Calculated properties

When bromine replacing nitrogen in Al7BN8 [Cm] (an ordered alloy, on the 2a site with 1 B + 3 Al neighbours at a mean 1.83 Å) is calculated with HSE06 (remark: this charge state isn't settled), the nearest-neighbor Br-Al distance (charge state +2) is 2.31 Å, the magnitude of the Br displacement from its lattice site for defect charge +2 is 0.15 Å, the nearest-neighbor Br-B distance (charge state 0) is 2.31 Å, the magnitude of the Br displacement from its lattice site for defect charge 0 is 0.06 Å, the nearest-neighbor Br-B distance (charge state -2) is 1.88 Å and the magnitude of the Br displacement from its lattice site for defect charge -2 is 1.78 Å.
We ran DD-RSH-CAM on bromine replacing arsenic in Al8SbAs7 [F-43m] (an ordered alloy, on the 24g site with 4 Al neighbours at a mean 2.47 Å) and found that its nearest-neighbor Br-Al distance (charge state +2) is 2.70 Å, its magnitude of the Br displacement from its lattice site for defect charge +2 is 0.04 Å, its nearest-neighbor Br-Al distance (charge state 0) is 2.50 Å and its magnitude of the Br displacement from its lattice site for defect charge 0 is 0.88 Å.